First-principles data

Task: estimate the r2SCAN ΔSCF on r2SCAN+rVV10 geometries result for a Si atom (bonded to 4 Cl, and to 2 O of the surface) of intact adsorbed SiCl4 on hydroxylated monoclinic ZrO2(-111), with 4.5 bridging OH per nm² (coverage 0.75 per nm²) (remark: not checked against measurements; partly dissociated, with a bond stretched by over 18%; a bond of the surface opens).
Answer: silicon 2p3/2 core-electron binding energy shift (ΔCEBE) from Si bonded to 4 Cl in gaseous SiCl4 -2.44 eV, initial-state contribution to the Si 2p3/2 core-level shift relative to Si bonded to 4 Cl in gas-phase SiCl4 -1.02 eV and Si 2p3/2 core-level shift minus its initial-state part, relative to Si bonded to 4 Cl in gas-phase SiCl4 -1.42 eV

Task: estimate the r2SCAN ΔSCF on r2SCAN+rVV10 geometries result for a Si atom (in SiH2; bonded to 2 H, and to 2 O of the surface) of reacted SiH2I2 (split into SiH2 (on O) and 2 × I (on Ga)) on bare β-Ga2O3(010) (coverage 0.73 per nm²) (remark: not checked against measurements; the surface is metastable, as it has a lower form; other products may be lower).
Answer: Si 2p3/2 core-electron binding energy shift (ΔCEBE) from Si attached to 2 H and 2 I in an isolated SiH2I2 molecule -0.02 eV, Si 2p3/2 core-level shift in the initial-state approximation, referenced to Si with 2 H and 2 I bonded neighbours in gaseous SiH2I2 0.69 eV and electronic relaxation component of the Si 2p3/2 core-electron binding energy (CEBE) shift from Si coordinated by 2 H and 2 I in gas-phase SiH2I2 -0.71 eV

Task: estimate the r2SCAN ΔSCF on r2SCAN+rVV10 geometries result for a Si atom (bonded to 4 Br, and to 2 O of the surface) of intact adsorbed SiBr4 on amorphous HfO2 with 6.7 OH per nm² (coverage 0.84 per nm²) (remark: not checked against measurements; one small patch, and a learned potential made the glass; at best metastable, as a reacted form is lower).
Answer: silicon 2p3/2 core-electron binding energy shift (ΔCEBE) from Si bonded to 4 Br in gaseous SiBr4 -2.21 eV, initial-state contribution to the Si 2p3/2 core-level shift relative to Si bonded to 4 Br in gas-phase SiBr4 -1.15 eV and Si 2p3/2 core-level shift minus its initial-state part, relative to Si bonded to 4 Br in gas-phase SiBr4 -1.06 eV

Task: estimate the PBEsol ΔSCF on r2SCAN+rVV10 geometries result for a Si atom (in Cl5Si2; bonded to 2 Cl and Si, and to O of the surface) of the adsorbed product of the step O-H* + Si2Cl6 → O-Si(SiCl3)Cl2* + HCl (SiCl3 = trichlorosilyl) on α-quartz SiO2(0001) with 9.7 geminal silanols per nm² (coverage 0.70 per nm²) (remark: not checked against measurements; the product may have lower forms).
Answer: Si 2p3/2 binding energy minus that of Si bonded to 3 Cl and Si in gaseous Si2Cl6 -0.65 eV

Q: What does r2SCAN ΔSCF on r2SCAN+rVV10 geometries give for a Si atom (bonded to 3 H and N; one of 2 alike) of intact adsorbed trisilylamine on hydroxyl-covered anatase TiO2(001) with a terminal OH density of 4.7 × 10¹⁴ cm⁻² (at a coverage of 0.78/nm²) (remark: not checked against measurements; the real surface's full reconstruction is left out)?
A: The Si 2p3/2 core-level shift with respect to gaseous SiH3(NSi2H6) (its Si bound to 3 H and N) is -0.70 eV, the ground-state (initial-state) contribution to the Si 2p3/2 CLS relative to Si bonded to 3 H and N in gas-phase SiH3(NSi2H6) is 0.64 eV and the final-state relaxation contribution to the Si 2p3/2 BE shift with respect to the Si atom bonded to 3 H and N in the gas-phase SiH3(NSi2H6) molecule is -1.34 eV.

Q: What does RPBE ΔSCF on r2SCAN+rVV10 geometries give for a Si atom (in SiH; bonded to H, and to 3 Pt of the surface; one of 2 alike) of reacted Si2H6 (split into 2 × SiH (on Pt) and 4 × H (on Pt)) on bare (111)-oriented platinum surface (at a coverage of 0.94/nm²) (remark: not checked against measurements; other products may be lower)?
A: The Si 2p3/2 binding energy shift with respect to Si bound to 3 H and another Si in gaseous Si2H6 (adsorbate-free surface's work function added) is -1.32 eV.

Task: estimate the HSE06 ΔSCF on r2SCAN+rVV10 geometries result for a Si atom (in Cl3Si; bonded to 3 Cl, and to O of the surface) of reacted SiCl4 (split into Cl3Si (on O) and Cl (on In)) on bare bixbyite In2O3(111) (coverage 0.56 per nm²) (remark: not checked against measurements; other products may be lower).
Answer: silicon 2p3/2 core-electron binding energy shift (ΔCEBE) from Si bonded to 4 Cl in gaseous SiCl4 -1.38 eV

Task: estimate the HSE06 ΔSCF on r2SCAN+rVV10 geometries result for a Si atom (in C4H13N2Si; bonded to H and 2 N, and to O of the surface) of the adsorbed product of the step O-H* + SiH(NMe2)3 → O-SiH(NMe2)2* + HNMe2 on chlorinated α-Al2O3(0001), with 5.1 terminal Cl and 5.1 bridging OH per nm² (at a coverage of 0.73/nm²) (remark: not checked against measurements; the product may have lower forms).
Answer: Si 2p3/2 core-level shift relative to Si bonded to H and 3 N in gas-phase SiH(NMe2)3 2.57 eV

Q: What does PBEsol ΔSCF on r2SCAN+rVV10 geometries give for a Si atom (bonded to 2 Cl, and to O and Ir of the surface) of intact adsorbed SiCl2 on Ir(111), with a quarter layer of O in fcc hollows (2×2) (coverage 0.98 per nm²) (remark: not checked against measurements; a bond of the surface opens)?
A: The XPS chemical shift of Si 2p3/2 vs. Si bonded to 2 Cl in SiCl2(g) (adsorbate-free surface work function added) is -2.82 eV.

Q: What does RPBE ΔSCF on r2SCAN+rVV10 geometries give for a Si atom (bonded to 3 C and Cl) of intact adsorbed SiMe3Cl on bare (100)-oriented copper surface (at a coverage of 0.99/nm²) (remark: not checked against measurements; the hole is probably overscreened in this small cell)?
A: The vacuum-referenced Si 2p3/2 binding-energy shift (work function of the adsorbate-free surface added) vs. Si bonded to 3 C and Cl in gas-phase trimethylsilyl chloride is -0.89 eV.

Q: What does RPBE ΔSCF on r2SCAN+rVV10 geometries give for a Si atom (in SiH3; bonded to 3 H, and to 2 Ti of the surface) of the adsorbed product of the step Si2H6 → SiH3* + SiH3* on TiN(100) (clean surface) (at a coverage of 0.86/nm²) (remark: not checked against measurements; the product may have lower forms)?
A: The Si 2p3/2 binding energy shift with respect to Si bound to 3 H and another Si in gaseous Si2H6 (adsorbate-free surface's work function added) is -4.00 eV.

Task: estimate the PBEsol ΔSCF on r2SCAN+rVV10 geometries result for a Si atom (in SiH3; bonded to 3 H, and to Al of the surface) of the adsorbed product of the step SiH3(NiPr2) → SiH3* + NiPr2* on bare (111)-oriented aluminum surface (at a coverage of 0.91/nm²) (remark: not checked against measurements; the product may have lower forms).
Answer: ΔBE(Si 2p3/2) vs. Si bonded to 3 H and N in SiH3(NiPr2)(g) (adsorbate-free surface work function added) -2.80 eV